Computed values

PBE+D4 gives HgZnS2 in P3m1, #156 an electron effective mass of 0.06 m_0.
GGA-PBE predicts that aluminium niobate in Cmmm, #65 has an electron effective mass of 0.85 m_0.
GGA-PBEsol gives zinc metasilicate in Ibam, #72 an electron effective mass of 0.46 m_0.
GLLB-SC gives PbSnO2 in P4mm, #99 (under uniaxial strain of +2% in the [001] direction, other dimensions fixed) an electron effective mass of 0.32 m_0.
GGA-PBE predicts that Al2SbAs in P-4m2, #115 has an electron effective mass of 0.11 m_0.
GGA-PBEsol predicts that K3NaTe2O6 in P-3 has an electron effective mass of 1.17 m_0.
GGA-PBE gives NaLi2F3 in P2/m (-1% biaxial strain in the (010) plane) an electron effective mass of 0.73 m_0.
LDA predicts that AuAlCl4 in C2/m has an electron effective mass of 0.49 m_0.
GGA-PBEsol gives In2Ga3N5 in C2, #5 ([010] axis strained uniaxially by -1%) an electron effective mass of 0.08 m_0.
GGA-PBEsol gives Cd5S3Se2 in R3m, #160 (biaxial ε_∥ = +3%, (0001) plane) an electron effective mass of 0.08 m_0.
GGA-PBEsol predicts that quartz (silicon dioxide) in P3_221, #154 (biaxial ε_∥ = +0.75%, (11-20) plane) has an electron effective mass of 0.51 m_0. Measurements on SiO2 (amorphous) find an electron mass of 0.5 m_e (film, tunnelling effective mass, thermally grown thin oxide, Fowler-Nordheim tunnelling).
r²SCAN+D4 predicts that Al4Se3S in P3m1, #156 has an electron effective mass of 0.66 m_0.
GGA-PBE gives gallium tantalate in Cmc2_1, #36 (biaxial ε_∥ = -2%, (010) plane) an electron effective mass of 0.69 m_0.
r²SCAN+rVV10 gives selenium in P3_121, #152 (biaxial ε_∥ = +3%, (0001) plane) an electron effective mass of 0.26 m_0.
r²SCAN+rVV10 gives GaAl5P3As3 in P3m1, #156 (biaxial ε_∥ = -1%, (0001) plane) an electron effective mass of 0.33 m_0.
GGA-PBE gives Ca2TiSnO6 in P4/mmm, #123 an electron effective mass of 0.64 m_0.
r²SCAN+SOC gives CsLi3S2 in P-3m1, #164 (+2% equibiaxial strain in (0001), other strain components zero) an electron effective mass of 0.45 m_0.
GGA-PBE gives GeSc4Te7 in P-3m1, #164 (biaxial ε_∥ = -1.6%, (0001) plane) (remark: doubtful: the gap is so narrow that the bands may be inverted) an electron effective mass of 0.55 m_0.
GGA-PBEsol gives Zn2SeTe in P3m1, #156 an electron effective mass of 0.07 m_0.
GGA-PBE predicts that YAl3O6 in C2/m, #12 has an electron effective mass of 0.39 m_0.
r²SCAN+rVV10 gives Sc2PbZrO6 in Pmn2_1, #31 an electron effective mass of 5.23 m_0.
optB88-vdW gives Zn6SeTe5 in P3m1, #156 an electron effective mass of 0.11 m_0.
r²SCAN+D3(BJ) gives Si2O3H2 in R-3, #148 ([0001] axis strained uniaxially by -1.2%) an electron effective mass of 1.18 m_0.
PBEsol+D3 predicts that In2AlN3 in P3m1, #156 (biaxial ε_∥ = +2%, (0001) plane) has an electron effective mass of 0.08 m_0.